First-principles data

Boltzmann equation in PET-OMat, on a structure that the potential relaxed and DFT didn't run on CaV2O5 (space group Pmmn), temperature: 300 finished: Tr(κL)/3 at 300 K (BTE, ML interatomic potential) = 3.92 W/m-K, κph at 300 K along the most thermally conductive direction, from the BTE using a machine learning potential (MLP) = 5.03 W/m-K, Boltzmann-transport lattice thermal conductivity κl along the poorest-conducting direction at 300 K from a machine-learned force field = 2.61 W/m-K, max-to-min anisotropy ratio of the phonon thermal conductivity at 300 K from BTE calculations with a machine-learned force field = 1.93, average lattice thermal conductivity without isotope scattering at 300 K from the Boltzmann transport equation with a machine-learned interatomic potential = 3.94 W/m-K, mean relative phonon linewidth at 300 K (BTE, machine-learning potential) = 2.38 %
Boltzmann equation in PET-MAD, on a structure that the potential relaxed and DFT didn't run on Cu₂O₂Sr (space group I4₁/amd, No. 141), temperature: 300 finished: Tr(κL)/3 at 300 K (BTE, ML interatomic potential) = 2.26 W/m-K, κph at 300 K along the most thermally conductive direction, from the BTE using a machine learning potential (MLP) = 2.49 W/m-K, Boltzmann-transport lattice thermal conductivity κl along the poorest-conducting direction at 300 K from a machine-learned force field = 2.15 W/m-K, max-to-min anisotropy ratio of the phonon thermal conductivity at 300 K from BTE calculations with a machine-learned force field = 1.16, average lattice thermal conductivity without isotope scattering at 300 K from the Boltzmann transport equation with a machine-learned interatomic potential = 2.27 W/m-K, mean relative phonon linewidth at 300 K (BTE, machine-learning potential) = 6.57 %
Boltzmann equation in PET-MAD, on a structure that the potential relaxed and DFT didn't run on ZB gallium arsenide, temperature: 300 finished: Tr(κL)/3 at 300 K (BTE, ML interatomic potential) = 36.43 W/m-K, κph at 300 K along the most thermally conductive direction, from the BTE using a machine learning potential (MLP) = 36.43 W/m-K, Boltzmann-transport lattice thermal conductivity κl along the poorest-conducting direction at 300 K from a machine-learned force field = 36.43 W/m-K, max-to-min anisotropy ratio of the phonon thermal conductivity at 300 K from BTE calculations with a machine-learned force field = 1.00, average lattice thermal conductivity without isotope scattering at 300 K from the Boltzmann transport equation with a machine-learned interatomic potential = 37.19 W/m-K, mean relative phonon linewidth at 300 K (BTE, machine-learning potential) = 0.52 % [observed: thermal conductivity = 0.46 W/(cm K) (300 K)]
Boltzmann equation in PET-MAD, on a structure that the potential relaxed and DFT didn't run on LaRhO3 (space group Cmcm), temperature: 300 finished: Tr(κL)/3 at 300 K (BTE, ML interatomic potential) = 17.96 W/m-K, κph at 300 K along the most thermally conductive direction, from the BTE using a machine learning potential (MLP) = 24.17 W/m-K, Boltzmann-transport lattice thermal conductivity κl along the poorest-conducting direction at 300 K from a machine-learned force field = 12.16 W/m-K, max-to-min anisotropy ratio of the phonon thermal conductivity at 300 K from BTE calculations with a machine-learned force field = 1.99, average lattice thermal conductivity without isotope scattering at 300 K from the Boltzmann transport equation with a machine-learned interatomic potential = 17.98 W/m-K, mean relative phonon linewidth at 300 K (BTE, machine-learning potential) = 1.03 % [observed: LaRhO3 (GdFeO3 type, Pnma): thermal conductivity = 1.5 W/(m K) (polycrystal, 300 K)]
Boltzmann equation in PET-MAD, on a structure that the potential relaxed and DFT didn't run on AlO₄W (space group C2/m, No. 12), temperature: 300 finished: Tr(κL)/3 at 300 K (BTE, ML interatomic potential) = 30.10 W/m-K, κph at 300 K along the most thermally conductive direction, from the BTE using a machine learning potential (MLP) = 41.34 W/m-K, Boltzmann-transport lattice thermal conductivity κl along the poorest-conducting direction at 300 K from a machine-learned force field = 18.56 W/m-K, max-to-min anisotropy ratio of the phonon thermal conductivity at 300 K from BTE calculations with a machine-learned force field = 2.23, average lattice thermal conductivity without isotope scattering at 300 K from the Boltzmann transport equation with a machine-learned interatomic potential = 30.39 W/m-K, mean relative phonon linewidth at 300 K (BTE, machine-learning potential) = 0.89 %
Boltzmann equation in PET-OMat, on a structure that the potential relaxed and DFT didn't run on gadolinium oxytelluride (space group I4/mmm, No. 139), temperature: 300 finished: Tr(κL)/3 at 300 K (BTE, ML interatomic potential) = 9.07 W/m-K, κph at 300 K along the most thermally conductive direction, from the BTE using a machine learning potential (MLP) = 11.67 W/m-K, Boltzmann-transport lattice thermal conductivity κl along the poorest-conducting direction at 300 K from a machine-learned force field = 3.86 W/m-K, max-to-min anisotropy ratio of the phonon thermal conductivity at 300 K from BTE calculations with a machine-learned force field = 3.02, average lattice thermal conductivity without isotope scattering at 300 K from the Boltzmann transport equation with a machine-learned interatomic potential = 9.28 W/m-K, mean relative phonon linewidth at 300 K (BTE, machine-learning potential) = 1.26 %
Boltzmann equation in PET-MAD, on a structure that the potential relaxed and DFT didn't run on HfSnO4 (space group Cmmm), temperature: 300 finished: Tr(κL)/3 at 300 K (BTE, ML interatomic potential) = 31.97 W/m-K, κph at 300 K along the most thermally conductive direction, from the BTE using a machine learning potential (MLP) = 44.67 W/m-K, Boltzmann-transport lattice thermal conductivity κl along the poorest-conducting direction at 300 K from a machine-learned force field = 24.67 W/m-K, max-to-min anisotropy ratio of the phonon thermal conductivity at 300 K from BTE calculations with a machine-learned force field = 1.81, average lattice thermal conductivity without isotope scattering at 300 K from the Boltzmann transport equation with a machine-learned interatomic potential = 32.62 W/m-K, mean relative phonon linewidth at 300 K (BTE, machine-learning potential) = 1.04 %
Boltzmann equation in PET-MAD, on a structure that the potential relaxed and DFT didn't run on Co₂CuHf₃SbSn₂ (space group Imm2, No. 44), temperature: 300 finished: Tr(κL)/3 at 300 K (BTE, ML interatomic potential) = 9.87 W/m-K, κph at 300 K along the most thermally conductive direction, from the BTE using a machine learning potential (MLP) = 10.56 W/m-K, Boltzmann-transport lattice thermal conductivity κl along the poorest-conducting direction at 300 K from a machine-learned force field = 8.80 W/m-K, max-to-min anisotropy ratio of the phonon thermal conductivity at 300 K from BTE calculations with a machine-learned force field = 1.20, average lattice thermal conductivity without isotope scattering at 300 K from the Boltzmann transport equation with a machine-learned interatomic potential = 9.99 W/m-K, mean relative phonon linewidth at 300 K (BTE, machine-learning potential) = 0.66 %
Boltzmann equation in PET-OMat, on a structure that the potential relaxed and DFT didn't run on CsCuF₃ (space group I4/mcm, No. 140), temperature: 300 (remark: without scattering by spins) finished: Tr(κL)/3 at 300 K (BTE, ML interatomic potential) = 1.52 W/m-K, κph at 300 K along the most thermally conductive direction, from the BTE using a machine learning potential (MLP) = 2.80 W/m-K, Boltzmann-transport lattice thermal conductivity κl along the poorest-conducting direction at 300 K from a machine-learned force field = 0.88 W/m-K, max-to-min anisotropy ratio of the phonon thermal conductivity at 300 K from BTE calculations with a machine-learned force field = 3.18, average lattice thermal conductivity without isotope scattering at 300 K from the Boltzmann transport equation with a machine-learned interatomic potential = 1.52 W/m-K, κ_lat (a axis, 300 K, MLIP-BTE) = 0.88 W/m-K
Boltzmann equation in PET-OMat, on a structure that the potential relaxed and DFT didn't run on zinc chromite (space group Fd-3m, No. 227), temperature: 300 finished: Tr(κL)/3 at 300 K (BTE, ML interatomic potential) = 36.64 W/m-K, κph at 300 K along the most thermally conductive direction, from the BTE using a machine learning potential (MLP) = 36.64 W/m-K, Boltzmann-transport lattice thermal conductivity κl along the poorest-conducting direction at 300 K from a machine-learned force field = 36.64 W/m-K, max-to-min anisotropy ratio of the phonon thermal conductivity at 300 K from BTE calculations with a machine-learned force field = 1.00, average lattice thermal conductivity without isotope scattering at 300 K from the Boltzmann transport equation with a machine-learned interatomic potential = 38.02 W/m-K, mean relative phonon linewidth at 300 K (BTE, machine-learning potential) = 0.58 %
Boltzmann equation in PET-MAD, on a structure that the potential relaxed and DFT didn't run on AtLuO (space group P4/nmm, No. 129), temperature: 300 finished: Tr(κL)/3 at 300 K (BTE, ML interatomic potential) = 4.72 W/m-K, κph at 300 K along the most thermally conductive direction, from the BTE using a machine learning potential (MLP) = 6.77 W/m-K, Boltzmann-transport lattice thermal conductivity κl along the poorest-conducting direction at 300 K from a machine-learned force field = 0.63 W/m-K, max-to-min anisotropy ratio of the phonon thermal conductivity at 300 K from BTE calculations with a machine-learned force field = 10.66, average lattice thermal conductivity without isotope scattering at 300 K from the Boltzmann transport equation with a machine-learned interatomic potential = 4.73 W/m-K, mean relative phonon linewidth at 300 K (BTE, machine-learning potential) = 1.80 %
Boltzmann equation in PET-MAD, on a structure that the potential relaxed and DFT didn't run on HgZnSnTe4 (space group P-421m), temperature: 300 finished: Tr(κL)/3 at 300 K (BTE, ML interatomic potential) = 1.21 W/m-K, κph at 300 K along the most thermally conductive direction, from the BTE using a machine learning potential (MLP) = 1.21 W/m-K, Boltzmann-transport lattice thermal conductivity κl along the poorest-conducting direction at 300 K from a machine-learned force field = 1.21 W/m-K, max-to-min anisotropy ratio of the phonon thermal conductivity at 300 K from BTE calculations with a machine-learned force field = 1.01, average lattice thermal conductivity without isotope scattering at 300 K from the Boltzmann transport equation with a machine-learned interatomic potential = 1.23 W/m-K, mean relative phonon linewidth at 300 K (BTE, machine-learning potential) = 2.26 %
Boltzmann equation in PET-MAD, on a structure that the potential relaxed and DFT didn't run on magnesium selenide (space group P4₂/mnm, No. 136), temperature: 300 finished: Tr(κL)/3 at 300 K (BTE, ML interatomic potential) = 9.93 W/m-K, κph at 300 K along the most thermally conductive direction, from the BTE using a machine learning potential (MLP) = 12.23 W/m-K, Boltzmann-transport lattice thermal conductivity κl along the poorest-conducting direction at 300 K from a machine-learned force field = 8.78 W/m-K, max-to-min anisotropy ratio of the phonon thermal conductivity at 300 K from BTE calculations with a machine-learned force field = 1.39, average lattice thermal conductivity without isotope scattering at 300 K from the Boltzmann transport equation with a machine-learned interatomic potential = 10.42 W/m-K, mean relative phonon linewidth at 300 K (BTE, machine-learning potential) = 1.14 %
Boltzmann equation in PET-MAD, on a structure that the potential relaxed and DFT didn't run on Co₅Hf₃MgSb₆TaTi (space group P3m1, No. 156), temperature: 300 finished: Tr(κL)/3 at 300 K (BTE, ML interatomic potential) = 4.87 W/m-K, κph at 300 K along the most thermally conductive direction, from the BTE using a machine learning potential (MLP) = 6.39 W/m-K, Boltzmann-transport lattice thermal conductivity κl along the poorest-conducting direction at 300 K from a machine-learned force field = 1.83 W/m-K, max-to-min anisotropy ratio of the phonon thermal conductivity at 300 K from BTE calculations with a machine-learned force field = 3.49, average lattice thermal conductivity without isotope scattering at 300 K from the Boltzmann transport equation with a machine-learned interatomic potential = 4.89 W/m-K, mean relative phonon linewidth at 300 K (BTE, machine-learning potential) = 0.83 %
Boltzmann equation in PET-MAD, on a structure that the potential relaxed and DFT didn't run on B₄O₈Si (space group C2, No. 5), temperature: 300 finished: Tr(κL)/3 at 300 K (BTE, ML interatomic potential) = 46.60 W/m-K, κph at 300 K along the most thermally conductive direction, from the BTE using a machine learning potential (MLP) = 67.44 W/m-K, Boltzmann-transport lattice thermal conductivity κl along the poorest-conducting direction at 300 K from a machine-learned force field = 36.07 W/m-K, max-to-min anisotropy ratio of the phonon thermal conductivity at 300 K from BTE calculations with a machine-learned force field = 1.87, average lattice thermal conductivity without isotope scattering at 300 K from the Boltzmann transport equation with a machine-learned interatomic potential = 47.32 W/m-K, mean relative phonon linewidth at 300 K (BTE, machine-learning potential) = 0.50 %
Boltzmann equation in PET-MAD, on a structure that the potential relaxed and DFT didn't run on O₆TeTl₂ (space group P321, No. 150), temperature: 300, grain: 50 finished: Tr(κL)/3 at 300 K (BTE, ML interatomic potential) = 2.60 W/m-K, κph at 300 K along the most thermally conductive direction, from the BTE using a machine learning potential (MLP) = 2.87 W/m-K, Boltzmann-transport lattice thermal conductivity κl along the poorest-conducting direction at 300 K from a machine-learned force field = 2.46 W/m-K, max-to-min anisotropy ratio of the phonon thermal conductivity at 300 K from BTE calculations with a machine-learned force field = 1.17, average lattice thermal conductivity without isotope scattering at 300 K from the Boltzmann transport equation with a machine-learned interatomic potential = 2.62 W/m-K, mean relative phonon linewidth at 300 K (BTE, machine-learning potential) = 2.30 %
Boltzmann equation in PET-MAD, on a structure that the potential relaxed and DFT didn't run on CuAu2TaTeSe3 (space group Cm), temperature: 300 finished: Tr(κL)/3 at 300 K (BTE, ML interatomic potential) = 0.99 W/m-K, average lattice thermal conductivity without isotope scattering at 300 K from the Boltzmann transport equation with a machine-learned interatomic potential = 1.00 W/m-K, mean relative phonon linewidth at 300 K (BTE, machine-learning potential) = 5.07 %, coherence fraction κC/κL at 300 K (MLIP, BTE) = 7.28 %, four-phonon scattering fraction for heat-carrying phonons at 300 K (BTE, MLIP) = 28.9 %, κ-weighted median phonon MFP (MLIP, BTE, 300 K) = 62.3 nm
Boltzmann equation in PET-MAD, on a structure that the potential relaxed and DFT didn't run on Cu2ZnO2 (space group P41212), temperature: 300 finished: Tr(κL)/3 at 300 K (BTE, ML interatomic potential) = 4.38 W/m-K, κph at 300 K along the most thermally conductive direction, from the BTE using a machine learning potential (MLP) = 4.89 W/m-K, Boltzmann-transport lattice thermal conductivity κl along the poorest-conducting direction at 300 K from a machine-learned force field = 4.12 W/m-K, max-to-min anisotropy ratio of the phonon thermal conductivity at 300 K from BTE calculations with a machine-learned force field = 1.19, average lattice thermal conductivity without isotope scattering at 300 K from the Boltzmann transport equation with a machine-learned interatomic potential = 4.44 W/m-K, mean relative phonon linewidth at 300 K (BTE, machine-learning potential) = 1.30 %
Boltzmann equation in PET-MAD, on a structure that the potential relaxed and DFT didn't run on CuIn₅S₈ (space group F-43m, No. 216), temperature: 300 finished: Tr(κL)/3 at 300 K (BTE, ML interatomic potential) = 3.19 W/m-K, κph at 300 K along the most thermally conductive direction, from the BTE using a machine learning potential (MLP) = 3.19 W/m-K, Boltzmann-transport lattice thermal conductivity κl along the poorest-conducting direction at 300 K from a machine-learned force field = 3.19 W/m-K, max-to-min anisotropy ratio of the phonon thermal conductivity at 300 K from BTE calculations with a machine-learned force field = 1.00, average lattice thermal conductivity without isotope scattering at 300 K from the Boltzmann transport equation with a machine-learned interatomic potential = 3.20 W/m-K, mean relative phonon linewidth at 300 K (BTE, machine-learning potential) = 2.96 %
Boltzmann equation in PET-OMat, on a structure that the potential relaxed and DFT didn't run on Mg₈Ni₃O₁₂ (space group P3₁12, No. 151), temperature: 300 finished: Tr(κL)/3 at 300 K (BTE, ML interatomic potential) = 5.05 W/m-K, κph at 300 K along the most thermally conductive direction, from the BTE using a machine learning potential (MLP) = 5.94 W/m-K, Boltzmann-transport lattice thermal conductivity κl along the poorest-conducting direction at 300 K from a machine-learned force field = 3.28 W/m-K, max-to-min anisotropy ratio of the phonon thermal conductivity at 300 K from BTE calculations with a machine-learned force field = 1.81, average lattice thermal conductivity without isotope scattering at 300 K from the Boltzmann transport equation with a machine-learned interatomic potential = 5.09 W/m-K, mean relative phonon linewidth at 300 K (BTE, machine-learning potential) = 2.17 %
Boltzmann equation in PET-MAD, on a structure that the potential relaxed and DFT didn't run on TlCuThTe3 (space group Cmcm), temperature: 300 finished: Tr(κL)/3 at 300 K (BTE, ML interatomic potential) = 0.82 W/m-K, κph at 300 K along the most thermally conductive direction, from the BTE using a machine learning potential (MLP) = 1.20 W/m-K, Boltzmann-transport lattice thermal conductivity κl along the poorest-conducting direction at 300 K from a machine-learned force field = 0.33 W/m-K, max-to-min anisotropy ratio of the phonon thermal conductivity at 300 K from BTE calculations with a machine-learned force field = 3.63, average lattice thermal conductivity without isotope scattering at 300 K from the Boltzmann transport equation with a machine-learned interatomic potential = 0.83 W/m-K, mean relative phonon linewidth at 300 K (BTE, machine-learning potential) = 3.07 %
Boltzmann equation in PET-OMat, on a structure that the potential relaxed and DFT didn't run on O₉PdV₄ (space group P4/n, No. 85), temperature: 300 finished: Tr(κL)/3 at 300 K (BTE, ML interatomic potential) = 8.27 W/m-K, κph at 300 K along the most thermally conductive direction, from the BTE using a machine learning potential (MLP) = 11.14 W/m-K, Boltzmann-transport lattice thermal conductivity κl along the poorest-conducting direction at 300 K from a machine-learned force field = 6.83 W/m-K, max-to-min anisotropy ratio of the phonon thermal conductivity at 300 K from BTE calculations with a machine-learned force field = 1.63, average lattice thermal conductivity without isotope scattering at 300 K from the Boltzmann transport equation with a machine-learned interatomic potential = 8.35 W/m-K, mean relative phonon linewidth at 300 K (BTE, machine-learning potential) = 2.41 %
Boltzmann equation in PET-OMat, on a structure that the potential relaxed and DFT didn't run on Mg₃NiO₄ (space group P4/mmm, No. 123), temperature: 300, grain: 20 finished: Tr(κL)/3 at 300 K (BTE, ML interatomic potential) = 24.99 W/m-K, κph at 300 K along the most thermally conductive direction, from the BTE using a machine learning potential (MLP) = 26.00 W/m-K, Boltzmann-transport lattice thermal conductivity κl along the poorest-conducting direction at 300 K from a machine-learned force field = 22.96 W/m-K, max-to-min anisotropy ratio of the phonon thermal conductivity at 300 K from BTE calculations with a machine-learned force field = 1.13, average lattice thermal conductivity without isotope scattering at 300 K from the Boltzmann transport equation with a machine-learned interatomic potential = 26.26 W/m-K, mean relative phonon linewidth at 300 K (BTE, machine-learning potential) = 1.17 %
Boltzmann equation in PET-MAD, on a structure that the potential relaxed and DFT didn't run on InPSe₂Zn₂ (space group P3m1, No. 156), temperature: 300 finished: Tr(κL)/3 at 300 K (BTE, ML interatomic potential) = 15.14 W/m-K, κph at 300 K along the most thermally conductive direction, from the BTE using a machine learning potential (MLP) = 15.91 W/m-K, Boltzmann-transport lattice thermal conductivity κl along the poorest-conducting direction at 300 K from a machine-learned force field = 13.59 W/m-K, max-to-min anisotropy ratio of the phonon thermal conductivity at 300 K from BTE calculations with a machine-learned force field = 1.17, average lattice thermal conductivity without isotope scattering at 300 K from the Boltzmann transport equation with a machine-learned interatomic potential = 15.86 W/m-K, mean relative phonon linewidth at 300 K (BTE, machine-learning potential) = 0.85 %